First-principles data

Cu3Au-type Pt3Pb / r2SCAN+rVV10 / computed band gap: 0.0 eV
Si2O(PO4)2 (R-3m) / DD-r2SCANH / computed band gap: 9.5 eV
Ba2HgTeO6 (R-3) / HSE06 / computed band gap: 1.7 eV
AuOF (C2/c) / HSE06 / computed band gap: 2.6 eV